DFT results

According to r2SCAN+rVV10, the band of the symmetric C-H stretch of CH3 bonded to Si (3 modes per cell) at the reacting site before the step O-SiMe3* + SiH2(NEt2)2 → O-SiH2(NEt2)* + SiMe3(NEt2) (earlier: SiMe3(NMe2) binds at O-H and loses NMe2 as HNMe2) on α-cristobalite SiO2(101) with 4.9 single silanols per nm² (1.6 nm² cell) (remark: not checked against measurements) has an out-of-plane IR intensity per cell of 2.2 km/mol.